* HfZrS2Te2 (P2/m): MACE-MPA-0+D3(BJ) (machine-learned potential) softest optical mode frequency at q = 0 (negative if unstable) 51.53 cm-1
* Cu4PtTi (F-43m): hybrid DFT (HSE06) ν_VRH 0.343
* NbWMn4 (F-43m), neutral W-on-Mn antisite, 24-atom cell: DFT (PBEsol) electronic DOS in a window of about ±0.4 eV centered on the Fermi energy 1.364 states/eV per atom, total spin moment ms of the cell 0.000 μB, largest atomic spin magnetic moment 0.000 μB
* full-Heusler AlAu2Sc, (110) face, 6.9-Å-thick slab: r2SCAN+D3(BJ) E_vac − EF 4.1 eV
* BiCuGeY2 (P63/mmc), neutral copper vacancy, relative to the pure elements, supercell of 30 atoms: DFT (PBEsol) formation energy 1.0 eV
* ZrPtPd2 (P4/mmm): HISS (remark: doubtful: the average over energy may be far from the value at the Fermi level itself, and can even change the other way) electronic DOS in a window of about ±0.4 eV centered on the Fermi energy 0.296 states/eV per atom
* high-temperature Ge3Ru2, magnesium substituting for ruthenium (site 1 of 3), site fraction 1/16: hybrid DFT (HSE06) (remark: doubtful: it includes the strain energy of another functional's geometry) substitution energy 3.7 eV
* Zr2Ti3C5 (Immm), (010) surface, 8.9 Å film: DFT (LDA) E_vac − EF 4.5 eV
* C2CsCu (P42/mmc), neutral copper vacancy, relative to the pure elements, supercell of 32 atoms: DFT (r2SCAN) formation energy 3.5 eV
* GeNbSc, film, in (001) orientation,, around 7 Å in thickness, indices relative to the ordered structure's axes: BLYP E_vac − EF 2.3 eV
* ScMnRuSi2 (I-4m2), (100) surface, 3.9 Å film: DFT (r2SCAN) magnetization M 0.9 μB per atom
* Nb2S4Se2W, antimony substituting for selenium in a sheet, site fraction 1/8: vdW-DF3-opt2 (remark: doubtful) E_vac − EF 6.0 eV
* Bi2Al4O9 (Pbam): LAK (remark: doubtful: it includes the strain energy of another functional's geometry) formation energy -2.7 eV per atom
* wolframite indium tantalate, hydrogen substituting for oxygen (next to 1 In and 2 Ta), 3.12% H doping: hybrid DFT (HSE06) calculated maximum gap around the Fermi energy 4.163 eV, calculated gap between the highest occupied and lowest unoccupied levels 0.831 eV, total spin moment ms of the cell 1 μB, largest atomic spin magnetic moment 0.149 μB
* Co4FeHf (F-43m), gold substituting for cobalt, site fraction 1/16: DFT (PBEsol) substitution energy 0.8 eV
* ScTaC2 (Pmmn): DFT (PBEsol) electronic DOS in a window of about ±0.4 eV centered on the Fermi energy 0.163 states/eV per atom, Hill-averaged shear modulus GH 182.1 GPa, aggregate Young's modulus Y (VRH) 438.7 GPa, ν_VRH 0.205